MACE-MPA-0 (machine-learned potential) gives the scandium indium nitride Sc<sub>5</sub>InN<sub>6</sub> [Cmmm] a volume of 11.7 Å³/atom.

MACE-MPA-0 (machine-learned potential) predicts that ZrSiN<sub>2</sub>O [Cc] has a volume of 15.6 Å³/atom.

rVV10 predicts that FeMnP<sub>2</sub>Te<sub>6</sub> [R3] (remark: doubtful) has a volume of 26.0 Å³/atom.

PBEsol gives Pb2TeS [P4/mmm] a volume of 29.9 Å³/atom.

MACE-MPA-0+D3(BJ) (machine-learned potential) predicts that ordered Sc<sub>3</sub>Ta<sub>0.5</sub>Nb<sub>0.5</sub>O<sub>7</sub> [C2] has a volume of 11.8 Å³/atom.

SevenNet-0 (machine-learned potential) gives the hafnium titanium nitride HfTiN [Cmmm] a volume of 14.0 Å³/atom.

PET-MAD-S 1.6 (machine-learned potential) gives the silver sulfide AgS [C2/c] a volume of 20.5 Å³/atom.

optB88-vdW+U gives HfNb2TiO8 [Cmm2] a volume of 12.2 Å³/atom.

PBEsol predicts that the aluminum sulfide Al<sub>2</sub>S<sub>3</sub> [R-3c] has a volume of 17.1 Å³/atom.

PBE predicts that W<sub>2</sub>CuLiNaO<sub>8</sub> [P1] has a volume of 12.0 Å³/atom.

PBE+D3(BJ) gives TeS<sub>2</sub> [C2] a volume of 24.6 Å³/atom.

PBE predicts that Sc4O3Se2S [C2] has a volume of 17.0 Å³/atom.